Computed values

Crystal, Space group, Theory, Formation energy [eV per atom], observed
Li2Fe2Os2O9, P-3c1, r2SCAN, -1.44, -
Be2CON2, Fmm2, r²SCAN+rVV10, -1.41, -
SnS3 (tin sulfide), Pnma, r²SCAN+rVV10, -0.31, -
Na4WO5 (sodium tungsten oxide), P-1, r2SCAN, -2.17, -
Ba2Ni3Ir5 intermetallic, P6/mmm, r2SCAN, 0.04, -
CaFeRuO4 (calcium iron ruthenium oxide), Pmc21, r²SCAN+U, -1.96, -
Sr3Y2Si3 (strontium yttrium silicide), Pbam, r2SCAN, -0.50, -
Sr2LaO3 (strontium lanthanum oxide), R-3m, r2SCAN, -2.95, -
Co2IrSn intermetallic, P21/m, r2SCAN, 0.10, -
Mn2Ir, I4/mmm, r2SCAN, -0.39, -
BaCr2Te4, P21/m, r2SCAN, -0.91, -
YCo5 intermetallic, P6/mmm, r2SCAN, -0.07, -
Pd2Hg3 intermetallic, P4/nmm, r²SCAN+rVV10, -0.14, -
SrMnO2 (strontium manganese oxide), P63mc, r2SCAN, -2.32, -
ZB InAs, -, r²SCAN+rVV10, -0.36, formation enthalpy -13.5 kcal/mol (298 K)
MnNi2Bi, Fm-3m, r²SCAN+rVV10, 0.07, -
Na9Tl3NiCo7W6O32, Cm, r²SCAN+U, -1.84, -
Ca2GaSnN3 (calcium gallium tin nitride), P21/c, r2SCAN, -0.71, -
HfRuTaO7 (hafnium ruthenium tantalum oxide), P21/c, r²SCAN+rVV10, -2.55, -
Al2MoO6 (aluminum molybdenum oxide), P21/c, r²SCAN+rVV10, -2.77, -
Sc3MgPtP5 (scandium magnesium platinum phosphide), P3m1, r²SCAN+rVV10, -1.19, -
InTiF6 (indium titanium fluoride), P-1, r²SCAN+U, -3.25, -
ZnIn2GeN4, I-4, r2SCAN, -0.18, -
VRu3Ge2 (vanadium ruthenium germanide), P-3m1, r2SCAN, -0.33, -